Computed values

compound, system, functional, remark, specific resistance of one spin channel alone (spin up) [fΩ m²], specific resistance of one spin channel alone (spin down) [fΩ m²]
Co at the (11-21)[1-100] symmetric tilt grain boundary in hcp Ru, "substituting for Ru, 1.19 solute atoms per nm²", r²SCAN + Landauer transport, this method missed its lab check on pure metals' clean boundaries; what a magnetic solute adds depends strongly on the functional; the functionals differ on the solute's moment; may not be converged, 0.900, 0.824
Co at the interface of a Σ13 (320)[001] symmetric tilt bicrystal of fcc Cu, "substituting for Cu, 1.45 solute atoms per nm²", r²SCAN + Landauer transport, this method missed its lab check on pure metals' clean boundaries; the solute hardly binds there; the solute's site lies off the boundary plane; the functionals differ widely on the added resistance; what a magnetic solute adds depends strongly on the functional; may not be converged, 0.240, 0.296
junction of two fcc Rh(111) electrodes with 3.6 O atoms per nm² between them, "listed from the bottom up, close-packed rows parallel, the two leads aligned", LDA + Landauer transport, the same calculation in r2SCAN missed its lab check on sharp joins of pure metals; an idealized interface; its magnetic state is unsure, 0.361, 0.361
Co on the Ni site at the Σ3 (112)[11̄0] symmetric tilt grain boundary of CsCl-type NiAl, 4.98 solute atoms per nm², LDA + Landauer transport, the same calculation in r2SCAN missed its lab check on pure metals' clean boundaries; the solute hardly binds there; the solute's site lies off the boundary plane; what a magnetic solute adds depends strongly on the functional; the functionals differ on the solute's moment; may not be converged; its magnetic state is unsure, 0.909, 0.909
Mn solute at the fcc Ir Σ7 (321)[1̄11] STGB, "substituting for Ir, 1.21 solute atoms per nm²", LDA + Landauer transport, the same calculation in r2SCAN missed its lab check on pure metals' clean boundaries; what a magnetic solute adds depends strongly on the functional; may not be converged, 1.47, 1.50
Co substituting for Ru at the Σ3 (111)[1-10] symmetric tilt grain boundary in CsCl-type RuAl, 6.49 solute atoms per nm², PBEsol + Landauer transport, the same calculation in r2SCAN missed its lab check on pure metals' clean boundaries; the functionals differ widely on the added resistance; what a magnetic solute adds depends strongly on the functional; the functionals differ on the solute's moment; may not be converged; its magnetic state is unsure, 1.92, 1.92
Σ7 (312) twin boundary in B20 CoSi, -, r²SCAN + Landauer transport, "this method missed its lab check on pure metals' clean boundaries; sensitive to the cell, as the crystal has few channels; may not be converged", 68.7, 253
L10 TiAl(101) / 7 atomic planes of Ta-terminated rock-salt TaN(111) / L10 TiAl(101) junction, "listed from the bottom up, matched at 8:13:8 surface cells, strained by up to 1.2%, each crystal's close-packed rows turned from the last one's by 14° then 14°, the two leads aligned", PBEsol + Landauer transport, the same calculation in r2SCAN missed its lab check on sharp joins of pure metals; an idealized interface; its magnetic state is unsure, 4.93, 4.93
Mn at the Σ9 (114)[1-10] symmetric tilt grain boundary in bcc Mo, "substituting for Mo, 4.75 solute atoms per nm²", LDA + Landauer transport, the same calculation in r2SCAN missed its lab check on pure metals' clean boundaries; what a magnetic solute adds depends strongly on the functional; the functionals differ on the solute's moment; may not be converged; its magnetic state is unsure, 1.68, 1.68
(213̄4) twin boundary in hexagonal close-packed titanium, -, r²SCAN + Landauer transport, this method missed its lab check, 4.10, 4.82
Mn substituting for Ni at the (110) twin boundary in MnP-type NiSi, 2.94 solute atoms per nm², LDA + Landauer transport, the same calculation in r2SCAN missed its lab check on pure metals' clean boundaries; the functionals differ widely on the added resistance; what a magnetic solute adds depends strongly on the functional; the functionals differ on the solute's moment; may not be converged, 3.36, 3.60
the bcc Mo(110) / 28.3 O atoms per nm² / bcc W(110) junction, "listed from the bottom up, strained by up to 0.3%, close-packed rows parallel", r²SCAN + Landauer transport, this method missed its lab check on sharp joins of pure metals; an idealized interface, 127, 48.6